Simulation summary

Ni at the Σ11 (332)[1-10] symmetric tilt grain boundary in fcc Cu, substituting for Cu 1.4 Å from the boundary plane, one solute atom per 1.20 nm²; r2SCAN meta-GGA (remark: this method missed its lab check); ΔE_seg (bulk Cu substitutional reference, negative = exothermic segregation) 0.03 eV